Computed values

La$_2$CuInS$_5$ in Pnma by r2SCAN meta-GGA -> compression modulus 81 GPa
Bi$_2$AsSe$_2$ in C2/m by r²SCAN+D4 -> shear modulus G 20 GPa, tensile modulus 50 GPa
HfTiO4 in P-1, interstitial Si by r²SCAN, against HSE06's band edges -> deepest defect energy level (above the VBM or below the CBM, whichever is closer) 1.46 eV
AuSi in Pnma by r2SCAN meta-GGA -> compression modulus 98 GPa
hcp Hf in P6$_3$/mmc, (10$\bar{1}$3) face by r²SCAN+rVV10 -> γ$_{surf}$ 2.32 J m-2
Sc$_{11}$Ga$_{20}$CrO$_{48}$ in P1 by r2SCAN meta-GGA (remark: the magnetic order is undecided) -> site magnetic moment (max.) 2.44 Bohr magnetons, volume magnetization μ$_{0M}$ 0.04 T, energy of the lowest non-ferromagnetic order relative to the ferromagnetic state 0.0 meV per magnetic atom
K$_6$PtSb$_2$ in R$\bar{3}$m, (0001) face by r2SCAN meta-GGA (remark: on (0001), C next to K, H to Sb) -> adsorption energy ΔE$_{ads}$ of CH$_4$ dissociated into neighboring fragments, calculated with r2SCAN 0.90 eV
CdIn2GeAs4 in I-42m by derived from HSE06, and from the study of doping limits (r²SCAN+rVV10, against HSE06's band edges) -> width of the Fermi-level window between the doping limits 0.64 eV
InAlP$_2$ in P$\bar{4}$m2, Mg$_\text{In}$ center by the study of a defect (r²SCAN, against HSE06's band edges) -> energy of formation of the defect with the Fermi energy at the gap centre, in the growth limit that favours it 0.31 eV
Ni$_9$GaB$_8$ in Cmcm, (113) face, without spin polarization by r2SCAN meta-GGA -> γ$_{surf}$ 2.05 J m-2
δ′-LiAl3 in Pm-3m by r2SCAN meta-GGA -> mean atomic volume 16.0 Å³ per atom
Pr$_2$ErSi$_2$ in P4/mbm, (100) face by r2SCAN meta-GGA -> γ$_{surf}$ 1.20 J m-2